Computed values

At the HISS+SOC level, tetragonal Al<sub>2</sub>CuAg (No. 119) shows a calculated band-gap energy of 0.00 eV.
According to HSEsol, tetragonal CuAgCoTi (No. 99) (at 2 GPa) has a calculated band-gap energy of 0.00 eV.
At the TASK level, orthorhombic Rb<sub>2</sub>SICl<sub>3</sub>Br<sub>2</sub> (No. 42) (on the lattice of Cs2SICl3Br2) shows a calculated band-gap energy of 1.99 eV.
According to ωB97X, tetragonal CaNaCsH<sub>4</sub> (No. 107) has a calculated band-gap energy of 8.82 eV.